Calculated properties

## amorphous phase of In-Ga-Zn-O with 2:3:1 cation stoichiometry, In atom (bonded to 6 O; 3.92 Å from the defect) at an O vacancy (charge 0; the missing O was bonded to 1 In, 1 Ga and 1 Zn; nearest metals Ga at 1.4 Å, Zn at 2.0 Å, In at 2.0 Å, In at 3.3 Å and Zn at 3.4 Å)
HSE06 on r2SCAN geometries results
remark: such values missed their lab check, which had only other elements; a learned potential made the glass
¹¹⁵In NMR quadrupolar coupling parameter C_Q: -233 MHz